DFT results

| Formula | Space group | System | Method | Remark | Result |
|---|---|---|---|---|---|
| hydroxylated HfO2 (monoclinic) (-111), 2.3 terminal + 2.3 bridging OH/nm^2 | - | reaction O-H* + Hf(NEt2)4 → O-Hf(NEt2)3* + HNEt2 (first ligand exchange), 1.31 nm² cell | HSE06-D3(BJ)//r2SCAN+rVV10 | r2SCAN+rVV10 missed its lab check on barriers; crowded by its periodic images; includes a rearrangement after desorption | effective energy barrier including the desorption step (largest climb from any state to any later state) 0.04 eV |
| CH3C(CH2)C(CH2)(CH3)O* → CH3C(CH)C(CH2)(CH3)O* + H* on Ru(0001) | - | - | harmonic transition-state theory on RPBE//rev-vdW-DF2 | - | log10(kf/s⁻¹) at 200 °C 9.6; log10(kf/s⁻¹) at 300 °C 10.2; log10(kf/s⁻¹) at 400 °C 10.7; 300 °C reverse rate constant per site at unit coverages, log10(k/s⁻¹) 7.8 |
| silicon (100)-(2×1) with a single hydrogen on each dimer atom | - | etch step (*Si)2(*SiH)SiF + HF(g) + NH3(g) → (*Si)2SiF2 + *SiH2 + NH3(g) (HF breaking the Si-Si dimer bond, with NH3 as the proton's relay), 1.18 nm² cell | r2SCAN+rVV10 | the saddle covers only a later part of the step | lower bound on the imaginary-mode wavenumber of the transition state 202 cm⁻¹ |
| low-density non-crystalline InGaZnO4 (mass density 5.24 g/cm³) | - | Zn atom (neighbours O at 1.91, 1.94 and 1.95 Å; nearest metal Ga at 3.02 Å; 3.47 Å from the defect) at interstitial H (charge +1; as a hydroxyl; nearest metals Zn at 2.6 Å, Zn at 2.6 Å, In at 2.8 Å, In at 2.9 Å and Ga at 3.2 Å) | LAK ΔSCF on r2SCAN geometries | not checked against measurements; a learned potential made the glass; without the cell's charged background, about 0.2 eV higher per unit of positive charge | core-electron binding energy shift ΔCEBE of Zn 2p from the Zn mean in the defect-free film 0.70 eV |
| α-quartz SiO2 | P3221 | As on Si's site next to a vacancy of O, charge 0, spin 1/2, about C1 symmetry, nucleus: O with 1 Si at 1.62 Å and 1 As at 1.77 Å, 3.42 Å from the atom with the most spin | DFT-HSE06 | - | isotropic part of the ¹⁷O hyperfine tensor 12.2 MHz; axial component of the ¹⁷O hyperfine tensor, (A∥ − A_iso)/2 -2.25 MHz; ¹⁷O nuclear quadrupole coupling e²Qq/h -7.34 MHz; electric field gradient asymmetry parameter 0.24; Voronoi spin population of the atom 0.008 electrons; s contribution to the site's PAW-sphere spin magnetisation -0.001 electrons |
| Ni diffusion along the Σ7 (321)[-111] symmetric tilt grain boundary in bcc W | - | - | RPBE | the same calculation in r2SCAN missed its lab check | energy difference between substitutional Ni and the most stable state of Ni there 0.00 eV; interstitial or interstitialcy Ni defect energy, with the most stable Ni state there as zero 0.37 eV |
| Al,Si-codoped t-Hf0.5Zr0.5O2 (P42/nmc) with 6.25% Al and 3.12% Si on the cation sublattice and 1.56% of O sites vacant for charge compensation | - | stress-free, one quasi-random Zr15Hf14Al2SiO63 cell | DFT-HSE06 | not checked against measurements; the tetragonal cell is distorted, and is tetragonal only on average | shortest lattice parameter of the pseudocubic cell 5.045 Å; middle pseudocubic lattice parameter 5.066 Å; maximum pseudocubic lattice parameter 5.207 Å |
| conversion of the ring species cyclo[CH(CH2CH3)CH2CH2CH2CH2CH2]* to cyclo[C(CH2CH3)CH2CH2CH2CH2CH2]* with release of H* onto Mo(110) | - | - | r2SCAN+rVV10//rev-vdW-DF2 | the same calculation in rev-vdW-DF2 missed its lab check | Ea from the adsorbed reactant 0.99 eV; apparent activation energy relative to the gas-phase reactant 0.02 eV |
| amorphous Al2O3 with 7.2 F atoms/nm² | - | F atom (bonded to W, and to Al of the surface; one of 3 alike) of intact adsorbed WF6, coverage 0.90 per nm² | r2SCAN on r2SCAN+rVV10 geometries | one small patch, and a learned potential made the glass; the surface is metastable, as it has a lower form; a bond of the surface opens | Bader effective charge of fluorine in the ground state -0.73 e; F Bader charge (core-hole state, incl. hole charge) -0.02 e; adsorbate's uptake of Bader electrons in response to core ionisation (overstates the charge transfer) 0.18; range of initial-state F 1s core-level shifts among like atoms (max − min) 0.15 eV |
| the reaction CCHCHCCHC* → CCHCHC* + CHC* on Rh(111) | - | - | RPBE//rev-vdW-DF2 | not checked against measurements | reaction energy for separately adsorbed reactants and products 0.28 eV |
| gas-phase dissociative electron attachment e⁻ + Cu(acac)(N2) → Cu(acac)⁻ + N2 | - | acac: acetylacetonato | r2SCAN-D4//ωB97X-D3(BJ) | not checked against measurements | thermochemical threshold Eth(0 K) 0.64 eV |
| 4H-silicon carbide | - | Mg_Si defect, 4H polytype, charge 0, spin 1, on the quasi-cubic site of Si, about Cs symmetry, nucleus: C with 3 Si at 1.84 to 1.85 Å and 1 Mg at 2.11 Å, 3.47 Å from the atom with the most spin, mean of 2 alike | DFT-HSE06 | - | carbon-13 contact hyperfine coupling 17.1 MHz; dipolar part of the ¹³C hyperfine interaction, (A∥ − A_iso)/2 17.9 MHz; Voronoi spin population of the atom 0.378 electrons; s contribution to the site's PAW-sphere spin magnetisation 0.011 electrons; p-projected spin magnetization within the atom's PAW sphere 0.209 electrons |
| t-ZrO2:Ca (P42/nmc) with 3.12% Ca on the cation sublattice and 1.56% charge-compensating V_O on the O sublattice | - | clamped to the polar phase's (001) plane at -1% biaxial strain, in its own lowest orientation, one quasi-random Zr31CaO63 cell | DFT (LDA) | not checked against measurements | average high-frequency dielectric constant ε∞ 5.50 |
| amorphous Si2N2O (1.7 NH2/nm², 3.4 OH/nm², 3.4 NH/nm²) | - | reaction N-H* + MoCl5 → N-MoCl4* + HCl, 1.18 nm² cell | r2SCAN+rVV10 | not checked against measurements; its edge-sharing tetrahedra may be unusually reactive; one patch of a glass that a learned potential made; the adsorbed by-product has given its proton to another atom; the slab has a lower form | reaction energy from the separated reactants to the adsorbed products -1.31 eV; desorption energy of the gaseous by-product 0.93 eV |
| In-Ga-Zn oxide (amorphous, 2:1:1 metal atomic ratio) | - | In atom (bonded to 4 O and 1 H; to 5 O without the defect; 2.07 Å from the defect) at an O vacancy holding one H (charge -1; as H on metal; the missing O was bonded to 3 In and 1 Ga; nearest metals In at 1.8 Å, In at 2.4 Å, Ga at 2.6 Å, In at 3.5 Å and In at 3.6 Å) | LAK on r2SCAN geometries | such values missed their lab check, which had only other elements; a learned potential made the glass; it may ionize in a larger cell; metals trap two of the electrons, and in HSE06 such forms are almost never as stable as charge +1; includes a lasting rearrangement of the glass; the sign means little, as η is near 1 | quadrupole coupling constant C_Q of ¹¹⁵In -307 MHz |
| 2×1-reconstructed Si(001) with all other surface sites terminated by Cl | - | reaction CH3* + H* → CH4(g) (recombinative desorption) at the two atoms of one dimer (Si-CH3 and Ge-H), 2.36 nm² cell | HSE06-D3(BJ)//r2SCAN+rVV10 with a ωB97M-V cluster correction | not checked against measurements; other bonds change too; the surface rearranged as it relaxed | energy of the separated products relative to the initial state 1.77 eV; reaction energy (to the adsorbed products, before desorption) 1.51 eV; desorption energy of the gas-phase product 0.26 eV |